compound  space group  case  theory  remark  result
Cu$_{2}$Cr$_{3}$SbS$_{8}$  #166  neutral interstitial sulfur, 28-atom cell  r²SCAN  -  DOS near E$_{F}$ (about ±0.4 eV) 0.110 states/eV per atom; spin polarization ratio near the Fermi energy -3.53 %; net spin magnetisation per cell 16 μ_B; maximum local spin moment 2.824 μ_B
SrCa3Zn8  P3m1  neutral Zn vacancy (site 2 of 4), 36-atom cell  r²SCAN  -  DOS near E$_{F}$ (about ±0.4 eV) 0.465 states/eV per atom
La$_{4}$O  #166  lutetium-on-lanthanum substitution (12-fold site), 1 in 28  HSE  -  DOS near E$_{F}$ (about ±0.4 eV) 0.882 states/eV per atom
La$_{2}$Ni$_{3}$CuAs$_{4}$  #115  -  r²SCAN+rVV10  -  DOS near E$_{F}$ (about ±0.4 eV) 0.374 states/eV per atom
HfNiSi$_{2}$  #129  zinc-on-nickel substitution, 1 in 8  r²SCAN+rVV10  -  DOS near E$_{F}$ (about ±0.4 eV) 0.526 states/eV per atom
Ba2Mg4Sn3Bi  P-4m2  neutral Mg vacancy (site 2 of 3), 30-atom cell  GGA-PBEsol  doubtful  DOS near E$_{F}$ (about ±0.4 eV) 0.312 states/eV per atom
Zr$_{3}$FeAl$_{3}$Si$_{2}$  #157  neutral iron on the silicon site, 27-atom cell  GGA-PBEsol  -  DOS near E$_{F}$ (about ±0.4 eV) 0.508 states/eV per atom
MgAu$_{4}$Zn$_{2}$Al  #166  -  r²SCAN  -  DOS near E$_{F}$ (about ±0.4 eV) 0.246 states/eV per atom
AlB2-type YSi$_{2}$  -  arsenic-on-silicon substitution, 4.17% As  LAK  -  DOS near E$_{F}$ (about ±0.4 eV) 0.482 states/eV per atom
Cs$_{2}$PbCrCl$_{6}$  #87  tin-on-lead substitution, 1 in 4  GGA-PBEsol  -  DOS near E$_{F}$ (about ±0.4 eV) 0.202 states/eV per atom; spin polarization ratio near the Fermi energy 100 %; net spin magnetisation per cell 16 μ_B; maximum local spin moment 3.441 μ_B
NiAl$_{4}$  #139  neutral nickel on the aluminum site (13-fold site), 45-atom cell  OFR2  -  DOS near E$_{F}$ (about ±0.4 eV) 0.393 states/eV per atom
Heusler-type Mn$_{3}$Si  -  iridium-on-manganese substitution (next to 8 Mn), 8.33% Ir  v2-sregTM  doubtful  DOS near E$_{F}$ (about ±0.4 eV) 0.670 states/eV per atom; spin polarization ratio near the Fermi energy 65.28 %; net spin magnetisation per cell 2.012 μ_B; maximum local spin moment 2.419 μ_B
CaRu$_{2}$P$_{2}$  #139  potassium-on-calcium substitution, 1 in 5  r²SCAN+SOC  -  DOS near E$_{F}$ (about ±0.4 eV) 0.296 states/eV per atom
Ta$_{3}$W$_{2}$Mo  #65  neutral molybdenum on the tantalum site (next to 2 Mo and 6 W), 36-atom cell  N12  -  DOS near E$_{F}$ (about ±0.4 eV) 0.720 states/eV per atom
In9SnBi2  P4/mmm  neutral Sn-on-In antisite (site 3 of 4), 24-atom cell  r²SCAN  doubtful: the cells may differ in a second way, such as a distortion that only some of them made, so their differences needn't come from the stated change  DOS near E$_{F}$ (about ±0.4 eV) 0.473 states/eV per atom
Zr5Sn4  P63/mcm  -  HSE  -  DOS near E$_{F}$ (about ±0.4 eV) 0.447 states/eV per atom
MoP$_{2}$  #36  silver-on-molybdenum substitution, 25% Ag  HSE  -  DOS near E$_{F}$ (about ±0.4 eV) 0.230 states/eV per atom
A15 Ti$_{3}$Pt  -  -  HSE  -  DOS near E$_{F}$ (about ±0.4 eV) 0.872 states/eV per atom
MgLa$_{4}$N  #2  oxygen-on-nitrogen substitution, 1 in 6  LDA  -  DOS near E$_{F}$ (about ±0.4 eV) 1.010 states/eV per atom
VRh$_{6}$Ga  #123  iridium-on-rhodium substitution (next to 8 Rh and 4 V), 1 in 24  HSE  -  DOS near E$_{F}$ (about ±0.4 eV) 0.514 states/eV per atom
NbWAl6  C2/m  neutral Al vacancy (next to 8 Al, 2 Nb and 2 W), 24-atom cell  r²SCAN  -  DOS near E$_{F}$ (about ±0.4 eV) 0.166 states/eV per atom
MgAgZn  #187  -  HSE  -  DOS near E$_{F}$ (about ±0.4 eV) 0.232 states/eV per atom
Ru2CoNiAl4  P4/mmm  Ir substituting for Ru (site 1 of 2), 1 in 8  HSE12s  -  DOS near E$_{F}$ (about ±0.4 eV) 0.167 states/eV per atom
Nb$_{6}$O  #12  nitrogen-on-oxygen substitution, 1 in 4  GGA-PBEsol  -  DOS near E$_{F}$ (about ±0.4 eV) 0.717 states/eV per atom
Ca$_{2}$Cu$_{4}$AlGe$_{3}$  #115  neutral copper-site vacancy (site 3 of 3), 30-atom cell  r²SCAN  -  DOS near E$_{F}$ (about ±0.4 eV) 0.391 states/eV per atom
TaRh$_{2}$  #194  neutral rhodium-site vacancy (11-fold site), 36-atom cell  HSE  -  DOS near E$_{F}$ (about ±0.4 eV) 0.534 states/eV per atom
TaNb$_{2}$MoGe$_{8}$  #6  aluminum-on-germanium substitution (site 1 of 8), 1 in 16  HSE  -  DOS near E$_{F}$ (about ±0.4 eV) 0.396 states/eV per atom
Au$_{4}$InSb  #13  -  GGA-PBEsol  -  DOS near E$_{F}$ (about ±0.4 eV) 0.352 states/eV per atom
W$_{2}$Cr$_{2}$CN$_{3}$  #187  -  GGA-PBEsol  -  DOS near E$_{F}$ (about ±0.4 eV) 0.549 states/eV per atom; shear modulus (VRH average) 228.5 GPa; aggregate Young's modulus Y (VRH) 570.3 GPa; c$_{11}$ 692.9 GPa; c$_{12}$ 172.6 GPa; c$_{13}$ 210.0 GPa
anti-CdI2-type Ta$_{2}$C  -  -  r²SCAN  -  DOS near E$_{F}$ (about ±0.4 eV) 0.250 states/eV per atom; shear modulus (VRH average) 148.3 GPa; aggregate Young's modulus Y (VRH) 376.7 GPa; c$_{11}$ 492.8 GPa; c$_{12}$ 172.8 GPa; c$_{13}$ 147.4 GPa
Zr$_{3}$Pd$_{5}$  #123  neutral zirconium on the palladium site (site 2 of 3), 32-atom cell  GGA-PBEsol  -  DOS near E$_{F}$ (about ±0.4 eV) 0.709 states/eV per atom
Ca$_{4}$In$_{2}$O  #141  magnesium-on-calcium substitution (13-fold site), 1 in 16  GGA-PBEsol  -  DOS near E$_{F}$ (about ±0.4 eV) 0.311 states/eV per atom